Computed values

## TiMnRuSi in F-43m, cubic, neutral Ti_{Mn} center, 32-atom cell, from the pure elements
r²SCAN results
defect formation enthalpy ΔHf: 0.2 eV

## Ti2TaSb in P42/mmc, tetragonal, neutral Sb_{Ta} center, 32-atom cell, from the pure elements
rMS-RPBEl results
remark: doubtful: it includes the strain energy of another functional's geometry
defect formation enthalpy ΔHf: 0.1 eV

## Ti2Ru2NiAl in P3m1, trigonal, neutral Ni_{Al} center, 36-atom cell, from the pure elements
r²SCAN results
defect formation enthalpy ΔHf: 1.4 eV

## In6SSe8 in Cm, monoclinic, neutral V_{Se} center (site 3 of 8), 45-atom cell, from the pure elements
r²SCAN results
remark: doubtful: it includes the strain energy of another functional's geometry
defect formation enthalpy ΔHf: 1.5 eV

## ordered Mg0.5Zn1.5LaAl2 in P-4m2, tetragonal, neutral Mg_{Al} center (site 2 of 3), 30-atom cell, from the pure elements
r²SCAN results
defect formation enthalpy ΔHf: 0.4 eV

## stillwellite-type LaBSiO5 in P31, trigonal, neutral Si_{i} center, 24-atom cell, from the pure elements
SevenNet-l3i5 (machine-learned potential) results
defect formation enthalpy ΔHf: 4.8 eV

## ordered Hf0.5Zr0.5S1.25Se0.75 in P3m1, trigonal, neutral S_{i} center, 36-atom cell, from the pure elements
SevenNet-l3i5+D3(BJ) (machine-learned potential) results
defect formation enthalpy ΔHf: 1.0 eV

## LiAgCl2 in I-42d, tetragonal, neutral Li_{Ag} center, 32-atom cell, from the pure elements
SevenNet-0 (machine-learned potential) results
defect formation enthalpy ΔHf: -2.7 eV